Simulation summary

SiOCH model surface of methylated a-SiO2 (2.8 Si-CH3/nm², 1.4 OH/nm²), reaction [CH3O3S]* + Ru(tmm)(CO)3 → [CH3O3S]Ru(tmm)(CO)2* + CO (Ru(tmm)(CO)3 = tricarbonyl(trimethylenemethane)ruthenium) at a full inhibitor layer of methanesulfonic acid (bound by MeSO3H + OH* → CH3SO3* + H2O; 0.7 per nm²), supercell area 1.45 nm², p_gas = 10 Pa | transition-state theory on rev-vdW-DF2//r2SCAN+rVV10 (remark: not checked against measurements; an unconfirmed saddle; one patch of a glass that a learned potential made; the slab may have a lower form; with estimated vibrations) | log10 of the site-normalised net rate (s⁻¹) at 150 °C, parallel reactions not considered: -19.2 | log10 of the site-normalised net rate (s⁻¹) at 250 °C, parallel reactions not considered: -15.7 | log10 of the site-normalised net rate (s⁻¹) at 350 °C, parallel reactions not considered: -13.2
a-Si3N4 with 4.3 NH2/nm² and 4.3 NH/nm², reaction N-[C4H8O]* + HfI4 → N-HfI3* + [C4H8O]I* at a full inhibitor layer of butanal (bound by butanal → C4H8O*; 0.9 per nm²), supercell area 1.16 nm², p_gas = 10 Pa | transition-state theory on optB88-vdW//r2SCAN+rVV10 (remark: not checked against measurements; an unconfirmed saddle; its edge-sharing tetrahedra may be unusually reactive; one patch of a glass that a learned potential made; the product can fall back, so it assumes a further step that takes 1 s; the slab has a lower form; with estimated vibrations) | log10 of the site-normalised net rate (s⁻¹) at 150 °C, parallel reactions not considered: -0.4 | log10 of the site-normalised net rate (s⁻¹) at 250 °C, parallel reactions not considered: -0.3 | log10 of the site-normalised net rate (s⁻¹) at 350 °C, parallel reactions not considered: -1.7